According to DFT-PBEsol, a v_Ca⁰ center (4-fold site) in tetragonal calcium germanide Ca5Ge3 [I4/mcm] (32-atom cell) (remark: doubtful: the average over energy may be far from the value at the Fermi level itself, and can even change the other way) has an electronic DOS in a window of about ±0.4 eV centered on the Fermi energy of 0.591 states/eV per atom.

At the rMS-RPBEl level, a Cu_Mg center in trigonal barium magnesium iron hydride BaMg2FeH8 [P-3m1] (1 in 6) shows a computed maximum bandgap in the neighbourhood of the Fermi energy of 1.519 eV and a computed energy gap between occupied and unoccupied states of 0.252 eV.

At the vdW-DF-cx level, a Zn_Cr center in cubic rubidium sodium chromium chloride Rb2NaCrCl6 [Fm-3m] (1 in 4) shows a net spin magnetization integrated over the cell of 8 μB and a maximum atom-resolved spin moment of 2.653 μB.

According to MACE-MPA-0 (machine-learned potential), rhombohedral intermetallic Y3Au2Al7 [R-3m] has a C44 of 46.18 GPa and a VRH Poisson's ratio of 0.278.

According to HSE06+D3, a 2D sheet of orthorhombic NaCN4H3O [Pmma] (2 layers) has an out-of-plane distance between the outermost atoms of 10.60 Å and an average interlayer spacing of 5.648 Å.

At the DFT-HSE06 level, the (100) surface of GaAl2As3 [Pmn21] (8.0 Å film) shows an E_surf of 0.76 J/m².

At the DFT-HSE06 level, Ag2TeS [Pc] shows a computed maximum bandgap in the neighbourhood of the Fermi energy of 1.062 eV and a computed energy gap between occupied and unoccupied states of 1.062 eV.

At the vdW-DF-cx level, tetragonal intermetallic Y2HfRh2 [P4/mbm] shows an electronic DOS in a window of about ±0.2 eV centered on the Fermi energy of 0.737 states/eV per atom.

According to RS-DDH, a Mn_i⁰ center in orthorhombic manganese tungstate (MnWO4) [Cmcm] (36-atom cell) (remark: not the ground state; doubtful) has a computed maximum bandgap in the neighbourhood of the Fermi energy of 1.553 eV.

At the DFT-PBEsol level, the (11-20) surface of ScSnO2 [R-3m] (9.6 Å film) shows a vacuum work function of 3.49 eV.

At the DFT-r2SCAN level, the (001) surface of GeTe2 [C2/c] (20.1 Å film) shows an EA of 5.04 eV.

At the vdW-DF3-opt2 level, MgCdSn2O6 [R3] shows a harmonic average of the effective mass of holes over crystal directions of 2.226 m_e and an alloy formation enthalpy from the R-3 parent compounds CdSnO3 and MgSnO3 of 5.899 meV/atom.

According to DFT-r2SCAN, C substituting for N (site 1 of 5) in Hf2TiV2N5 [R3m] (1 in 20) (remark: doubtful: the cells may be in different spin or electronic states, so their differences needn't come from the stated change) has a net spin magnetization integrated over the cell of 14.78 μB.

According to DFT-PBEsol, a v_Hg⁰ center in monoclinic cadmium mercury selenide Cd2HgSe3 [P21] (24-atom cell, from the pure elements) has an E_form of 2.38 eV.

According to DFT-PBEsol, scheelite yttrium lithium fluoride has an electron band mass of 0.61 m_e.

At the DFT-HSE06 level, hexagonal intermetallic Nb2RhAl3 [P63/mmc] shows a V/N of 15.3 Å³ per atom.